formula & space group & method & remark & ΔE$_{mix}$ vs. Imm2 Cu$_2$GeSe$_3$ and Imm2 Cu$_2$TiSe$_3$ [meV/atom] \\
\hline
Cu$_4$TiGeSe$_6$ & Cm & MS-B86bl & doubtful: it includes the strain energy of another functional's geometry & 1.118 \\